DFT results

## AlSc₃B₈ in P6/mmm
SCAN results
remark: doubtful: it includes the strain energy of another functional's geometry
mixing energy relative to ScB₂ and AlB₂ in the P6/mmm structure: -14.77 meV/atom

## AlScB₄ in Pmmm
SCAN results
remark: doubtful: it includes the strain energy of another functional's geometry
mixing energy relative to ScB₂ and AlB₂ in the P6/mmm structure: -11.99 meV/atom